| Crystal | Case | Functional | Remark | Quadrupole coupling C_Q of ¹⁷O [MHz] |
|---|---|---|---|---|
| amorphous Ga2O3 | O atom (bonded to 3 Ga; 3.75 Å from the defect) at an O vacancy (charge +2; the missing O was bonded to 3 Ga; nearest metals Ga at 1.9 Å, Ga at 2.1 Å, Ga at 2.4 Å, Ga at 3.5 Å and Ga at 3.5 Å) | LAK on r2SCAN geometries | such values missed their lab check; a learned potential made the glass | 5.13 |